Formula	Space group	Method	σ_abs/V for a small spherical nanoparticle in water at λ = 400–700 nm [μm²/μm³]	σ_abs/V for a small spherical nanoparticle in water at λ = 700–1350 nm [μm²/μm³]
La2SnAs	Cmcm, no. 63	r2SCAN+rVV10	12	6.1